Crystal, Method, Remark, "Adsorption energy difference between the foot of the step and the terrace (step minus terrace, negative if the step is favored) [eV]"
"one Ru adatom at the A step of Ir(111), the step with a square microfacet", RPBE, functionals disagree on its spin, -1.306
"single Cu adatom at an Ru-substituted close-packed step of Cu(100), with every second edge atom replaced by Ru", r2SCAN+rVV10, the added element's arrangement is assumed, -0.506